First-principles data

Calculations on AuGa on AlGaN2(0001) with r2SCAN yield an interface energy of 1.31 J/m².

With r²SCAN+rVV10, we obtain for cubic Mo(100) on top of tetragonal Ba3SiO5(001) a shortest distance across of 2.06 Å and an interface dipole of 3.44 eV.

With r²SCAN+rVV10, we obtain for Zr(0001) on B-ended TiB2(0001) (aluminium diboride structure) a work of separation of 7.61 J/m², a work of adhesion (at most twice the metal's surface energy) of 3.90 J/m², a contact angle of 0 degrees and a spacing of 1.77 Å.

With r²SCAN+rVV10, we obtain for the Cd(0001)–Si-terminated Mo3Si(110) (A15 structure) interface a work of separation of 1.46 J/m², a work of adhesion (at most twice the metal's surface energy) of 0.92 J/m², a contact angle of 0 degrees and a spacing of 2.29 Å.

Calculations on crystalline Rh on an a-Al2O3 substrate, interfacial oxygen 7 nm⁻² with r2SCAN (remark: a learned potential made the glass; this method failed its lab check) yield an effective work function of 6.451 eV.

With r2SCAN, we obtain for CoSi on Si(110), with interfacial Sn an interface energy of 1.67 J/m².

With r²SCAN+rVV10, we obtain for orthorhombic LaGaO3(110) on top of trigonal GeO2(10-10) a shortest distance across of 1.72 Å.

With HSE06 with r²SCAN's spin-orbit shift, we obtain for PtTeS on MoSe2 a calculated lower sheet's gap of 1.795 eV and a calculated upper sheet's gap of 1.230 eV.